Calculated properties

Within r²SCAN on r²SCAN+rVV10 geometries, reacted CH3 (turned into CH4 (with H from the slab, with no bond to the surface)) on H_fcc/Ru(0001) at θ_H = 1 (adsorption density 0.99 nm⁻²) (remark: other products may be lower) is found to have a work function with the adsorbate of 4.96 eV.